gas-phase ligand exchange between MoCl₄ and GeH₄ to form MoHCl₃ and GeH₃Cl / transition-state theory with Eckart tunneling on ωB97M-V//ωB97X-D3(BJ) (remark: not checked against measurements) / high-pressure-limit log₁₀(reaction efficiency per collision) at 100 °C -18.6 / high-pressure-limit log₁₀(reaction efficiency per collision) at 200 °C -15.4 / high-pressure-limit log₁₀(reaction efficiency per collision) at 300 °C -13.3 / high-pressure-limit log₁₀(reaction efficiency per collision) at 400 °C -11.8
clean β-Si₃N₄(101̄0) slab, Cl atom (in AlCl; bonded to Al) of reacted AlCl3 (split into AlCl (on N) and 2 × Cl (on Si)), coverage 0.76 × 10¹⁴ cm⁻² / HSE06 ΔSCF on r²SCAN+rVV10 geometries (remark: not checked against measurements; other products may be lower) / Cl 2p3/2 binding energy minus that of Cl bonded to Al in gaseous AlCl₃ -1.33 eV
a single Ge adatom on Pd(111) / GGA-PBEsol (remark: the same calculation in r2SCAN+rVV10 missed its lab check on barriers) / minimum activation energy for surface diffusion by hopping 0.217 eV
amorphous Ga-Zn oxide (Ga:Zn = 2:1), O atom (bonded to 1 Ga and 2 Zn; to 2 Ga and 2 Zn without the defect; 2.16 Å from the defect) at an O vacancy holding one H (charge +1; as H on metal; the missing O was bonded to 2 Ga and 2 Zn; nearest metals Ga at 2.2 Å, Zn at 2.4 Å, Ga at 2.4 Å, Zn at 2.6 Å and Ga at 3.5 Å) / LAK on r²SCAN geometries (remark: such values missed their lab check; a learned potential made the glass) / ¹⁷O quadrupole coupling C_Q (eQV_zz/h) -4.03 MHz
uncovered (111) face of iridium, N atom (bonded to 2 H and C, and to Ir of the surface) of intact adsorbed tBuNH2, coverage 0.98 × 10¹⁴ cm⁻² / r²SCAN+rVV10 / d_N-H 1.02 Å / d_N-C 1.51 Å / adsorbate–surface N–Ir bond length 2.17 Å / z − z(top heavy atom of the adsorbate-free surface) 2.3 Å
third intermediate, H₃PO₄(aq) cleavage of Si-O in SiF₃-OSi(OH)₃ (cluster model of SiO₂), 1 further explicit water, etchant at 1 mol/L, associative path; at this point: adduct / ωB97M-V/SMD//B3LYP-D4 / Si–O(leaving group) Wiberg bond index 0.34 / IAO-derived charge of the silicon center 1.98 e / leaving O atom charge (IAO) -0.82 e
bixbyite In₂O₃ (Ia3̄), In-site Mo complexed with a vacant In site (Mo_In–Va_In), minimum-energy configuration at every charge state / HSE06 hybrid DFT (remark: not checked against measurements) / relaxation volume ΔV_rel of the 0 charge state 0.1 Å3 / minimum dE_f/dε over defect orientations for biaxial tensile strain in the (001) plane, charge state 0 -42 meV/% / maximum dE_f/dε over defect orientations for biaxial tensile strain in the (001) plane, charge state 0 23 meV/% / minimum ∂E_form/∂ε over orientations, uniaxial tension along [110] with lateral relaxation, charge state 0 -19 meV/% / strain sensitivity of the defect formation energy under [110] uniaxial tensile stress, signed maximum over orientations (q = 0) 28 meV/%
4H-SiC (P6₃mc), C-site B complexed with Si-site Be (B_C–Be_Si), 4H polytype, charge 0, spin 1/2, on the hexagonal site of Si and the quasi-cubic site of C, about Cs symmetry, nucleus: Si with 3 C at 1.87 to 1.90 Å and 1 B at 1.96 Å, 1.96 Å from the atom with the most spin, mean of 2 alike / r²SCAN on HSE06 geometries (remark: this charge is never the stable one; probably depends on the cell's size; the isotropic part lacks core polarization) / isotropic part of the ²⁹Si hyperfine tensor -0.86 MHz / A_dip(²⁹Si) (A∥ = A_iso + 2A_dip) -5.64 MHz
hydroxylated hexagonal La₂O₃(0001) at a coverage of 10.0 OH per nm², reaction O-H* + O-Zr(C5H5)(NMe2)2* → (O)2Zr(C5H5)(NMe2)* + HNMe2 (later ligand exchange; following O-H* + ZrCp(NMe2)3 → O-Zr(C5H5)(NMe2)2* + HNMe2; the grafted Zr is bonded to one O and one OH of the surface), slab model with a 1.20 nm² lateral cell / rev-vdW-DF2//r²SCAN+rVV10 (remark: not checked against measurements; may be largely strain; other bonds change too) / ΔE_rxn (separated products) 0.30 eV / energy of reaction to the adsorbed products (desorption not included) -0.26 eV / desorption energy of the gas-phase product 0.56 eV
RhSi (P2₁3), B20 structure, shear on the (001) plane in the [100] direction, all other stress components relaxed to zero / r2SCAN meta-GGA / ε_⊥ (normal to the slip plane) at shear strain γ = 1.4% 0.0 % / ε_⊥ (normal to the slip plane) at shear strain γ = 3.5% 0.0 % / ε_⊥ (normal to the slip plane) at shear strain γ = 7% 0.2 % / ε_⊥ (normal to the slip plane) at shear strain γ = 10.5% 0.4 % / ε_⊥ (normal to the slip plane) at shear strain γ = 14% 0.7 % / ε_⊥ (normal to the slip plane) at shear strain γ = 15.8% 0.8 %
gaseous Te(SH)2, name: bis(sulfanyl)tellurium / binary-encounter-Bethe (BEB) theory on G0W0 levels//ωB97X-D3(BJ) (remark: not checked against measurements) / electron collisional ionisation rate coefficient in a Maxwellian plasma with kT_e = 2 eV 8.6e-16 m³/s / electron collisional ionisation rate coefficient in a Maxwellian plasma with kT_e = 3 eV 5.7e-15 m³/s / electron collisional ionisation rate coefficient in a Maxwellian plasma with kT_e = 5 eV 3e-14 m³/s / electron collisional ionisation rate coefficient in a Maxwellian plasma with kT_e = 10 eV 1.3e-13 m³/s
zinc blende Si₀.₅Ge₀.₅, Co at an interstitial site (Coᵢ), an ordered alloy, charge 0, spin 3/2, about Td symmetry, nucleus: Si with 4 Ge at 2.40 Å, 9.9 Å from the atom with the most spin, mean of 12 alike / r²SCAN on HSE06 geometries (remark: the isotropic part lacks core polarization) / isotropic part of the ²⁹Si hyperfine tensor -1.43 MHz / A_dip(²⁹Si) (A∥ = A_iso + 2A_dip) -0.11 MHz
monoclinic HfO₂, Hf-site Nb complexed with O-site S (Nb_Hf–S_O), minimum-energy configuration at every charge state / r2SCAN meta-GGA (remark: not checked against measurements) / relaxation volume ΔV_rel of the 0 charge state 2.4 Å3
bare tetragonal SrTiO3(001), TiO2-ended, ordered monolayer of the thiol C10H5F17S (R-SH → RS* + H*, R = 1H,1H,2H,2H-perfluorodecyl, H* on a surface anion), packing density 3.3 molecules/nm², 1 per supercell / rev-vdW-DF2 / number of gauche defects in the tails 0 per cell / mean number of adsorbate–substrate bonds 1 per molecule / S_ads–Ti_surf bond distance 2.34 Å
decomposition step of surface-bound cyclic CH₂CH₂CH₂CH₂CH₂CH₂ to cyclic CH₂CH₂CH₂CH₂CH₂CH plus adsorbed H on Rh(100) / optB88-vdW//rev-vdW-DF2 (remark: the same calculation in rev-vdW-DF2 missed its lab check) / forward barrier E_a,fwd, referenced to the adsorbed reactant 0.55 eV / E_TS − E(gas-phase reactant) -0.29 eV
gas-phase ligand exchange between MoO₂I₂ and BCl₃ to form MoO₂ClI and BCl₂I / ωB97M-V//ωB97X-D3(BJ) / Eckart tunneling correction factor for the highest transition state at 100 °C 1 / Eckart tunneling correction factor for the highest transition state at 200 °C 1 / Eckart tunneling correction factor for the highest transition state at 300 °C 1 / Eckart tunneling correction factor for the highest transition state at 400 °C 1